Computed values

Task: estimate the optB88-vdW//rev-vdW-DF2 result for the reaction Al(CH3CH(CH2)CH3)(acac)* → Al(acac)* + CH3CH(CH2)CH3* on Al/Rh-terminated RhAl(110) (acac: acetylacetonate) (remark: this method puts whole depositions too far uphill).
Answer: surface reaction energy ΔE, each adsorbate in its own cell 0.30 eV

Q: What does DFT-HSE06 give for the C–C complex (C_i–C_Si) in c-elemental silicon (charge -1, spin 1/2, about C2v symmetry, nucleus: Si with 4 Si at 2.35 to 2.36 Å, 9.24 Å from the atom with the most spin, mean of 4 alike)?
A: The atomic spin population (Voronoi partitioning) is 0.002 electrons.